formula; symmetry; system; theory; result
orthorhombic Ca2 Cu1 Ir1 N2; Pmmm; -; PET-OMat-S (machine-learned potential); lowest Γ-point phonon frequency excluding acoustic modes (imaginary reported as negative) 68.21 cm-1
cubic Ir1 Si1 Ta1; F-43m; -; DFT (PBEsol); "lowest Γ-point phonon frequency excluding acoustic modes (imaginary reported as negative) 201.3 cm-1; average high-frequency dielectric constant 17.80; κl,avg (300 K) 51.35 W/(m K); directionally averaged lattice thermal conductivity at room temperature without isotope scattering 51.83 W/(m K); directionally averaged long-wavelength refractive index 4.220; optical anisotropy Δn (ne − no) 0.000"
CaIn2P2; R-3m; -; DFT (PBEsol); lowest Γ-point phonon frequency excluding acoustic modes (imaginary reported as negative) 63.61 cm-1
monoclinic ordered Ca2Se0.5S2.5; Cm; -; PET-OMAD-S (machine-learned potential); lowest Γ-point phonon frequency excluding acoustic modes (imaginary reported as negative) 71.20 cm-1
orthorhombic Au1 Pd1 Ru1 V1; Pmmm; -; DFT (PBEsol); lowest Γ-point phonon frequency excluding acoustic modes (imaginary reported as negative) -56.55 cm-1
NbRh2Al3; P4/mmm; +2% biaxial strain in the (001) plane; DFT (PBEsol); lowest Γ-point phonon frequency excluding acoustic modes (imaginary reported as negative) 111.4 cm-1
tetragonal Au1 Pd3; I4/mmm; -2.25% (100) biaxial strain; r2SCAN meta-GGA; lowest Γ-point phonon frequency excluding acoustic modes (imaginary reported as negative) 127.5 cm-1
orthorhombic F3 K1 Li2; Immm; +1.6% biaxial strain parallel to (010), zero out-of-plane strain; HISS; lowest Γ-point phonon frequency excluding acoustic modes (imaginary reported as negative) 120.3 cm-1
LaLuNb2O8; Cm; +2% biaxial strain in the (001) plane, other dimensions held; r2SCAN meta-GGA; "lowest Γ-point phonon frequency excluding acoustic modes (imaginary reported as negative) -91.72 cm-1; average high-frequency dielectric constant 4.806; directionally averaged long-wavelength refractive index 2.192"
rhombohedral Ga4 Hg1 Sb4 Te1; R3m; -; PET-OMat-S (machine-learned potential); lowest Γ-point phonon frequency excluding acoustic modes (imaginary reported as negative) 20.84 cm-1
A15 V3Ir; Pm-3n; applied [001]–[110] shear of +2.25%; PET-OMat-S (machine-learned potential); lowest Γ-point phonon frequency excluding acoustic modes (imaginary reported as negative) 129.6 cm-1
orthorhombic I2 O1 Ru1; Immm; -; r2SCAN+D3(BJ); lowest Γ-point phonon frequency excluding acoustic modes (imaginary reported as negative) 65.37 cm-1
kesterite Cu2ZnGeTe4; -; uniaxial strain ∥ [100]: -2%; r2SCAN meta-GGA; lowest Γ-point phonon frequency excluding acoustic modes (imaginary reported as negative) 56.01 cm-1
monoclinic Al4 Au1 Mg1; C2/m; -; EAM (force field); lowest Γ-point phonon frequency excluding acoustic modes (imaginary reported as negative) 52.14 cm-1
hexagonal Ni1 Sn1; P63/mmc; -; DFT-LDA; lowest Γ-point phonon frequency excluding acoustic modes (imaginary reported as negative) 141.3 cm-1
monoclinic Lu2 O7 Ti2; C2/m; uniaxial strain ∥ [001]: -1.5%; r2SCAN meta-GGA; lowest Γ-point phonon frequency excluding acoustic modes (imaginary reported as negative) 103.3 cm-1